Calculated properties

Within HSE06 on r2SCAN geometries, an In atom (bonded to 6 O; 3.91 Å from the defect) at an O vacancy (charge 0; the missing O was bonded to 3 In; nearest metals In at 1.8 Å, In at 1.9 Å, In at 2.4 Å, Zn at 3.0 Å and In at 3.8 Å) in non-crystalline In-Zn oxide of metal composition In:Zn = 5:1 (remark: such values missed their lab check, which had only other elements; a learned potential made the glass) is found to have a QCC C_Q for In-115 of 337 MHz.
An In atom (bonded to 5 O; 3.96 Å from the defect) at interstitial H (charge -1; as H on metal; nearest metals Zn at 1.6 Å, Zn at 1.8 Å, Zn at 2.9 Å, In at 2.9 Å and In at 3.1 Å) in non-crystalline In-Zn oxide of metal composition In:Zn = 2:1 was studied in r²SCAN (remark: such values missed their lab check, which had only other elements; a learned potential made the glass; usually not the lowest form at this charge), where its QCC C_Q for In-115 equals -68 MHz and its EFG tensor asymmetry equals 0.73.